Simulation summary

[LDA] CuZr2Hf (P4/mmm): atomic volume = 18.7 Å³/atom
[r2SCAN+SOC] AlIn2AsSb2 (P3m1), ε_biax = +2% in the (0001) plane: atomic volume = 31.8 Å³/atom